At the SevenNet-0 (machine-learned potential) level, N on the O site (site 2 of 3) in AgPd₄O₈ in C2/m, no. 12 (1 in every 16 substituted) (remark: doubtful) shows an energy of substitution of 2.60 eV.
At the HSE06 hybrid DFT level, In on the Cu site in 2H-CuYO₂ (1 in every 8 substituted) (remark: doubtful: it includes the strain energy of another functional's geometry) shows an energy of substitution of 1.09 eV.
At the BLYP level, Si on the Ge site in HgGeSb₂ in I4̄2d, no. 122 (1 in every 10 substituted) (remark: doubtful: it includes the strain energy of another functional's geometry) shows an energy of substitution of 0.20 eV.
According to HSE06 hybrid DFT, Zr on the Ca site in ZnRuCa in C2/m, no. 12 (1 in every 12 substituted) (remark: doubtful: this method may have relaxed the cell to another structure than the given one) has an energy of substitution of -0.23 eV.
According to DFT (PBEsol), Li substituting for Pt in PtCu3 in Pm-3m (1 in 8) has an energy of substitution of 0.27 eV.
According to DFT (PBEsol), Al on the Pb site in Sn₂CdPbSe₄ in P1̄, no. 2 (1 in every 4 substituted) has an energy of substitution of 0.16 eV.
At the OFR2 level, Nb on the Mo site in CuPt₂Mo in P4/mmm, no. 123 (1 in every 8 substituted) (remark: doubtful: it includes the strain energy of another functional's geometry) shows an energy of substitution of -0.87 eV.
At the DFT (PBEsol) level, Al on the Sn site in SnGe₂Si₂ in P1̄, no. 2 (1 in every 6 substituted) (remark: doubtful) shows an energy of substitution of 0.12 eV.
According to BEEF-vdW, Bi on the Nb site in double perovskite NbAlSr₂O₆ (1 in every 4 substituted) has an energy of substitution of 7.82 eV.
According to HSE06 hybrid DFT, Au on the Ni site (site 2 of 2) in Ni₃GeS₂Se₂ in C2, no. 5 (1 in every 12 substituted) (remark: doubtful: it includes the strain energy of another functional's geometry) has an energy of substitution of 0.79 eV.
According to rev-vdW-DF2, Ga on the Pt site (site 2 of 2) in Pt₂SnHfSe₈ in P2/m, no. 10 (1 in every 4 substituted) has an energy of substitution of -0.17 eV.
According to DFT (PBEsol), Ga on the In site in In₂AuTi in P4/mmm, no. 123 (1 in every 16 substituted) has an energy of substitution of -0.22 eV.
According to DFT (PBEsol), Sn substituting for Ti in TiCr2 in Fd-3m (1 in 8) has an energy of substitution of 0.54 eV.
At the r2SCAN meta-GGA level, Cu on the Zn site in SnZnAg₂Te₄ in I4̄2m, no. 121 (1 in every 4 substituted) shows an energy of substitution of 0.85 eV.
At the SevenNet-0 (machine-learned potential) level, Pt on the Ag site (next to 5 Ag, 4 Sc and 1 Ti) in Ag₄TiSc in P4/mmm, no. 123 (1 in every 16 substituted) shows an energy of substitution of -1.80 eV.
At the optB88-vdW level, Sb substituting for Te (site 2 of 2) in Ta2MoSe4Te2 in P3m1 (1 in 8) (remark: doubtful: it includes the strain energy of another functional's geometry) shows an energy of substitution of 1.05 eV.
According to vdW-DF2, Sn substituting for Ga (site 1 of 3) in Ca2IrPd3Ga4 in C222 (1 in 12) (remark: doubtful: it includes the strain energy of another functional's geometry) has an energy of substitution of 0.58 eV.
According to DFT (PBEsol), Rh on the Co site (site 1 of 2) in Co₃MgO₆ in C2/m, no. 12 (1 in every 9 substituted) has an energy of substitution of 1.29 eV.
At the r2SCAN+D3(BJ) level, In on the Zn site in Bi₂ZnBa₂ in C2/c, no. 15 (1 in every 6 substituted) shows an energy of substitution of 0.44 eV.
At the SOGGA level, Ge on the Ga site in GaZnNO in Pca2₁, no. 29 (1 in every 8 substituted) (remark: doubtful: it includes the strain energy of another functional's geometry) shows an energy of substitution of 1.20 eV.
According to DFT (PBEsol), Zr on the Cu site (site 2 of 2) in ZnCu₂GeTe₄ in I4̄, no. 82 (1 in every 8 substituted) has an energy of substitution of 0.10 eV.
According to r2SCAN+D3(BJ), Al on the Sn site (site 2 of 2) in Sn₃Ti₂Se₁₀ in P1̄, no. 2 (1 in every 6 substituted) has an energy of substitution of -0.87 eV.
At the PET-MAD-S 1.6 (machine-learned potential) level, B on the C site (site 7 of 8) in W₃Si₅C₈ in Pm, no. 6 (1 in every 16 substituted) shows an energy of substitution of 0.75 eV.
According to r2SCAN meta-GGA, Ag on the In site in InPd₂Ce in P6₃/mmc, no. 194 (1 in every 8 substituted) (remark: doubtful: it includes the strain energy of another functional's geometry) has an energy of substitution of 0.30 eV.